Q: What does r2SCAN+D3(BJ)-ATM give for ordered LiTe$_{0.25}$S$_{0.75}$ (space group P1)?
A: The hole effective mass m$_h$* harmonically averaged over directions is 0.867 mₑ.

Task: estimate the DFT-PBEsol result for In$_6$As$_5$Sb (space group P$\bar{4}$m2).
Answer: mean atomic volume 29.2 Å3/atom

Q: What does HISS give for LaPd$_2$SbAs (space group Cmcm) (lattice fixed to that of LaMn$_2$SbAs)?
A: The theoretical VBM–CBM gap is 0.00 eV.

Task: estimate the rev-vdW-DF2 result for TaVW$_2$ (space group Imm2) (lattice fixed to that of TaNbW$_2$).
Answer: density of electronic states g(E) within roughly 0.2 eV on either side of the Fermi level 0.873 states/eV per atom and average Fermi velocity 4.409 10⁵ m/s

Q: What does r2SCAN+D3(BJ)-ATM give for LiTa$_3$O$_8$ (space group Cm) (remark: doubtful: it includes the strain energy of another functional's geometry)?
A: The heat of formation is -2.97 eV/atom.

Q: What does AM05 give for LiCa$_2$NSe (space group P4/mmm) (remark: doubtful)?
A: The average ε$_∞$ is 6.793 and the static refractive index n(0) averaged over directions is 2.606.

Task: estimate the DFT (r2SCAN) result for NbAg$_4$ (space group I4/m) (biaxial ε$_∥$ = -2%, (001) plane).
Answer: lattice parameter a 6.287 Å, c lattice constant 4.312 Å, D$_{calc}$ 10.22 g/cm3, mean nearest-neighbour distance 2.802 Å, min. Nb–1NN distance 2.815 Å and maximum first-shell Nb–neighbour separation r$_{max}$ 2.926 Å

Q: What does PET-OMat-S (machine-learned potential) give for LaCu$_2$HgSi (space group I4mm) (lattice fixed to that of LaZn$_2$HgSi) (remark: without LO-TO splitting)?
A: The highest Γ-point phonon frequency is 284 cm^-1.

Q: What does rev-vdW-DF2 give for ordered In$_{0.5}$Al$_{0.5}$As$_{0.25}$Sb$_{0.75}$ (space group P$\bar{4}$m2)?
A: The heat of formation is -0.16 eV/atom.

Task: estimate the PET-OMat-S (machine-learned potential) result for RhNiCu$_2$ (space group Pmm2) (remark: without LO-TO splitting).
Answer: highest Γ-point phonon frequency 248 cm^-1

Task: estimate the GW (G₀W₀@r2SCAN) result for CuAgIn2S2Se2 (space group P1).
Answer: theoretical smallest direct gap 0.477 eV

Task: estimate the PET-MAD-S 1.6 (machine-learned potential) result for CuHf3N4 (space group Pm-3m).
Answer: mean atomic volume 11.1 Å3/atom

Task: estimate the PET-OMat-S (machine-learned potential) result for ordered ZnS$_{0.4}$Se$_{0.2}$Te$_{0.4}$ (space group R3m).
Answer: heat of formation -0.60 eV/atom

Q: What does DFT (LDA) give for Na$_3$ClF$_2$ (space group P$\bar{3}$m1)?
A: The softest optical mode frequency at q = 0 (negative if unstable) is 119.8 cm^-1.

Task: estimate the DFT-PBEsol result for YScCu$_6$ (space group P4/mmm).
Answer: heat of formation -0.10 eV/atom

Q: What does DFT-PBEsol give for alpha-germanium nitride (uniaxially strained by +2.4% along [11$\bar{2}$0])?
A: The uniaxial stress (+ tensile, − compressive) is 5.654 GPa.